First-principles data

We ran a learned potential, at 300 K with vibrations, on a structure that the potential relaxed and DFT didn't on orthorhombic CuTi2B3 (space group Cmcm) and found that its volume at 300 K with vibrations by a learned potential is 9.73 Å³ per atom.
When monoclinic NiO2 (space group C2/m) is calculated with DFT-r2SCAN, the shear modulus is 84 GPa and the Young's modulus is 212 GPa.
When rhombohedral Bi2SrLi2Na2 (space group R-3m) is calculated with HSE06+D3, the formation energy is -0.76 eV/atom.
We ran DFT-r2SCAN on FeSi-type RuSi and found that its bulk modulus is 222 GPa.
We ran DFT-r2SCAN on monoclinic V3Bi2Cs3O12 (space group C2/c) and found that its net magnetic moment is 0.00 μB/atom.
We ran DFT-r2SCAN on the (20-21) surface of IrB (space group P-6m2) and found that its surface energy is 2.07 J/m2.
When rhombohedral Sc2GeTe (space group R-3m) is calculated with DFT-r2SCAN, the spin polarisation of the current, negative for the minority spin is 0.00 %, the lowest plasma frequency of any direction is 2.07 eV, the highest plasma frequency of any direction is 2.23 eV, the resistivity times mean free path is 60.0 10⁻¹⁶ Ω m², the resistivity times mean free path, along the best axis is 57.7 10⁻¹⁶ Ω m² and the resistivity times mean free path, along the worst axis is 65.3 10⁻¹⁶ Ω m².
We ran DFT-r2SCAN on KAsP2O7 (space group P-1) (no spin) and found that its formation energy is -2.12 eV/atom.